crystal; space group; system; method; remark; ionisation energy [eV]
Ca2ZnO3; Cmc21; (100) surface, 11.2 Å film; HSE12s; -; 4.36
half-Heusler NiScSb (110) surface; -; 10.7 Å thick; DFT-r2SCAN; -; 3.89
YTaO₄ (yttrium tantalate); Pmn2₁, #31; (100) surface plane, 10.6 Å thick; DFT-HSE06; doubtful: the cells may differ in a second way, such as a distortion that only some of them made, so their differences needn't come from the stated change; 6.95
InCo₄O₈ (001) surface; F-43m, #216; 4.1 Å thick; DFT-r2SCAN; -; 5.88